First-principles data

- ordered Hf0.5Zr1.5In [P-3m1]: HSEsol lowest optical phonon at the zone centre (negative if imaginary) 74.45 cm⁻¹
- BaAgBr6 [R-3m]: r2SCAN density of states within about 0.2 eV of the Fermi level 0.347 states/eV per atom, shear modulus (Hill average) 5.87 GPa, Young's modulus (Hill average) 16.13 GPa, elastic constant C11 25.41 GPa, elastic constant C12 12.70 GPa, elastic constant C13 20.98 GPa
- Ti4AuAg [P4/mmm]: r2SCAN lattice constant a 2.976 Å, lattice constant c 11.54 Å, density 8.065 g/cm³, mean distance to the nearest neighbour 2.827 Å
- MgPtPd2 [P4/mmm]: PET-OMAD-S (machine-learned potential) bulk modulus 171 GPa